r2SCAN+rVV10 run on (111) face of silicon in which each topmost atom carries one CH₃, surface Si atom (bonded to 3 Si, and to F of the adsorbate; 2.0 Å below the adsorbate-free surface's top heavy atom) beside reacted BF3 (split into CH3BF2 (with CH3 from the slab, with no bond to the surface) and F (on Si)), 0.87 nm⁻² coverage (remark: other products may be lower) finished: Si-Si bond distance = 2.35 Å, Si–F(ads) bond length = 1.65 Å
r2SCAN+rVV10 run on clean C54 TiSi₂(001) surface, surface Si atom (bonded to Si and 4 Ti, and to Hf of the adsorbate; level with the adsorbate-free surface's top heavy atom; one of 2 alike) beside intact adsorbed HfI4, 0.64 nm⁻² coverage (remark: the thin slab distorts; the surface is metastable, as it has a lower form) finished: Si-Si bond distance = 2.47 Å, shortest Si–Ti bond length = 2.57 Å, longest Si–Ti bond = 2.81 Å, Si–Hf(ads) bond length = 2.59 Å